Compound & Space group & System & Method & Remark & Result \\
\hline
PdNi3Zr2HfAs4 & Pm & p-type carriers & HSE06+SOC & - & thermopower at 300 K for a doping level of 1e+18 cm⁻³ 6 μV/K; thermopower at 300 K for a doping level of 1e+19 cm⁻³ 6 μV/K; thermopower at 300 K for a doping level of 1e+20 cm⁻³ 9 μV/K; thermopower at 300 K for a doping level of 1e+21 cm⁻³ 13 μV/K \\
strontium chlorate & Fdd2 & p-type carriers & HSE06+SOC & The holes are so heavy that they may hop rather than move in bands, which the calculation assumes & thermopower at 300 K for a doping level of 1e+18 cm⁻³ 774 μV/K; thermopower at 300 K for a doping level of 1e+19 cm⁻³ 576 μV/K; thermopower at 300 K for a doping level of 1e+20 cm⁻³ 378 μV/K; thermopower at 300 K for a doping level of 1e+21 cm⁻³ 189 μV/K \\
IrGeP & Pmn21 & p-type carriers & HSE06+SOC & - & thermopower at 300 K for a doping level of 1e+18 cm⁻³ 333 μV/K; thermopower at 300 K for a doping level of 1e+19 cm⁻³ 167 μV/K; thermopower at 300 K for a doping level of 1e+20 cm⁻³ 102 μV/K; thermopower at 300 K for a doping level of 1e+21 cm⁻³ 66 μV/K \\
ordered AlAs0.5P0.5 & I-42d & p-type carriers & r2SCAN+SOC & - & thermopower at 300 K for a doping level of 1e+18 cm⁻³ 536 μV/K; thermopower at 300 K for a doping level of 1e+19 cm⁻³ 342 μV/K; thermopower at 300 K for a doping level of 1e+20 cm⁻³ 171 μV/K; thermopower at 300 K for a doping level of 1e+21 cm⁻³ 61 μV/K \\
ordered Mg0.5Zn0.5Se & Pmn21 & electrons as charge carriers & r2SCAN+SOC & - & thermopower at 300 K for a doping level of 1e+18 cm⁻³ -273 μV/K; thermopower at 300 K for a doping level of 1e+19 cm⁻³ -106 μV/K; thermopower at 300 K for a doping level of 1e+20 cm⁻³ -28 μV/K \\
C6H12MgO14P2 & P-1 & electrons as charge carriers & r2SCAN+SOC & - & thermopower at 300 K for a doping level of 1e+18 cm⁻³ -679 μV/K; thermopower at 300 K for a doping level of 1e+19 cm⁻³ -481 μV/K; thermopower at 300 K for a doping level of 1e+20 cm⁻³ -282 μV/K; thermopower at 300 K for a doping level of 1e+21 cm⁻³ -83 μV/K \\
m-zirconium dioxide & - & electrons as charge carriers & r2SCAN+SOC & - & thermopower at 300 K for a doping level of 1e+18 cm⁻³ -618 μV/K; thermopower at 300 K for a doping level of 1e+19 cm⁻³ -420 μV/K; thermopower at 300 K for a doping level of 1e+20 cm⁻³ -228 μV/K; thermopower at 300 K for a doping level of 1e+21 cm⁻³ -76 μV/K \\
C6H4Cu2N4S2 & P21/c & holes & r2SCAN+SOC & The undoped crystal's own electrons and holes change the coefficient by 10 μV/K or more up to 10¹⁹ per cm³ at 900 K, and the second set's often at heavier doping and lower temperature too. Those values hang on the gap, and on giving electrons and holes the same relaxation time. r2SCAN usually makes a gap too narrow. HSE06 gives these bands a gap of 2.05 eV & thermopower at 300 K for a doping level of 1e+18 cm⁻³ 640 μV/K; thermopower at 300 K for a doping level of 1e+19 cm⁻³ 443 μV/K; thermopower at 300 K for a doping level of 1e+20 cm⁻³ 253 μV/K; thermopower at 300 K for a doping level of 1e+21 cm⁻³ 101 μV/K \\